Computed values

Calculations on an adatom of K on free-standing monolayer 2H-WSe2 with r2SCAN+rVV10+SOC (remark: a shallow level, mostly set by the cell's size; depends on the cell's size; such values missed their lab check) yield a (1+/0) thermodynamic transition level above the valence band edge of 1.07 eV, a donor ionization energy (1+/0) of 0.34 eV and a (+1/0) charge transition level relative to the vacuum level of -4.02 eV. With HISS, we obtain for P on O's site in α-quartz SiO2 [P3221] (net spin 1 μB at charge 0 and 0 μB at charge -1) (remark: this method missed its lab check) an acceptor ionization energy (0/1-) of 5.72 eV and a (0/1-) thermodynamic transition level below the conduction band edge of 3.25 eV. Calculations on Rh on Ge's site in zinc-blende GeSi [F-43m] with r2SCAN with HSE06 band edges (remark: less sure for a partly filled d or f shell) yield a (1+/0) thermodynamic transition level above the valence band edge of 0.36 eV and a donor ionization energy (1+/0) of 0.73 eV. With HSE06 hybrid DFT, we obtain for the (F_C–V_Si) defect complex in 4H-SiC (on the hexagonal site of Si and the quasi-cubic site of C, net spin 1 μB at charge +2 and 2 μB at charge +1) (remark: may be a broken-symmetry spin state) a (2+/1+) thermodynamic transition level above the valence band edge of 0.75 eV and a (2+/1+) thermodynamic transition level below the conduction band edge of 2.40 eV.